DFT results

Calculations on the reaction H(g) + Cl* → HCl(g) (abstraction by a radical) at a surface Si atom on biaxially strained Cl-covered Si(001)-(2×1), ε = +1.5% (2.44 nm² slab cell) with transition-state theory on HSE06-D3(BJ)//r2SCAN+rVV10 (remark: r2SCAN+rVV10 missed its lab check on barriers) yield a log10 of the number of barrier crossings per second per free site from the gas at 1 Torr, 400 °C of 3.4, a log10 of the number of barrier crossings per second per free site from the gas at 1 Torr, 600 °C of 4.0, a log10 of the number of barrier crossings per second per free site from the gas at 1 Torr, 800 °C of 4.4 and a log10 of the number of barrier crossings per second per free site from the gas at 1 Torr, 1000 °C of 4.7.

Calculations on the reaction O-AlMe2* + H → O-AlMe* + CH4 (ligand's removal by a hydrogen atom; following O-H* + AlMe3 → O-AlMe2* + CH4; the grafted Al is bonded to one O and one OH of the surface) on α-cristobalite SiO2(101) with 4.9 single silanols per nm² (1.63 nm² cell) with transition-state theory on RPBE//r2SCAN+rVV10 (remark: not checked against measurements) yield a log10 of the number of barrier crossings per second per free site from the gas at 1 Torr, 100 °C of -6.0, a log10 of the number of barrier crossings per second per free site from the gas at 1 Torr, 200 °C of -3.8, a log10 of the number of barrier crossings per second per free site from the gas at 1 Torr, 300 °C of -2.4 and a log10 of the number of barrier crossings per second per free site from the gas at 1 Torr, 400 °C of -1.4.